First-principles data

crystal & case & theory & remark & vacuum-level step of the doped film minus that of the undoped film (each as the originally higher-level face minus the other) [eV] \\
\hline
freestanding ($\bar{1}$11)-oriented monoclinic Hf$_{0.5}$Zr$_{0.5}$O$_2$ (P21/c) thin film with a thickness of 6 cation layers & Hf and Zr in alternate planes, with 2 H2O taken up on each face, doped with 2 Gd for Hf and 1 O vacancy per 44 Å² cell, dopants in the second cation layer at the face with the higher vacuum level before doping & LDA on r2SCAN+rVV10 geometries & not checked against measurements; sensitive to the arrangement of H & -0.44 \\
freestanding ($\bar{1}$11)-oriented monoclinic Hf$_{0.5}$Zr$_{0.5}$O$_2$ (P21/c) thin film with a thickness of 6 cation layers & Hf and Zr in alternate planes, with 2 H2O taken up on each face, doped with 2 La for Hf and 1 O vacancy per 44 Å² cell, dopants in the middle layers & LDA on r2SCAN+rVV10 geometries & not checked against measurements; sensitive to the arrangement of H; its sign can depend on which middle layer the dopants took & -0.29 \\